Calculated properties

Crystal  Space group  System  Method  WF [eV]
Li3 Mg4 Y1  P4/mmm  (104) surface  DFT-r2SCAN  3.57
L12 Mn3Sb  -  (111) surface  DFT-r2SCAN  4.03
Al1 Ta1  P4/mmm  (101) surface  DFT-r2SCAN  4.68
La5Pt2  C2/c  (312) surface  DFT-r2SCAN  2.86
Ag2 Ru1 Sc8  C2/m  (10-1) surface  DFT-r2SCAN  3.45
C14 Ta2Ni3Si  -  (21-30) surface  DFT-r2SCAN  4.39
CaAu2  Imma  (121) surface  r2SCAN+rVV10  3.58
C2 Si1 Ti4  P63/mmc  (20-21) surface  DFT-r2SCAN  3.74
BaMg10Ag2  Fmmm  (001) surface  DFT-r2SCAN  2.69
Sb4 Sc5 Se1  Immm  (010) surface  r2SCAN+rVV10  3.93
CrB-type VB  Cmcm  (111) surface  DFT-r2SCAN  4.65
Sc3Te2Se2  C2/m  (001) surface  DFT-r2SCAN  4.33